Calculated properties

transition-state theory on rev-vdW-DF2//r2SCAN+rVV10 predicts that the reaction Hf(NMe2)4 → HfC8H24N4(H)* (in which the surface's O-H bond parts, with what it took from the surface in brackets; Hf(NMe2)4 = tetrakis(dimethylamido)hafnium) at a full inhibitor layer of isopropanol (bound by iPrOH + OH* → C3H7O* + H2O; 5.0 per nm²), less one molecule per cell, on non-crystalline HfO2 with 6.7 surface OH groups per square nanometer (cell footprint 1.19 nm², gas pressure set to 10 Pa) (remark: not checked against measurements; one patch of a glass that a learned potential made; the product can fall back, so it assumes a further step that takes 1 s; with estimated vibrations) has a lg(r_net / s⁻¹) per site, competing pathways excluded, T = 150 °C of -27.5, a lg(r_net / s⁻¹) per site, competing pathways excluded, T = 250 °C of -26.2 and a lg(r_net / s⁻¹) per site, competing pathways excluded, T = 350 °C of -25.3.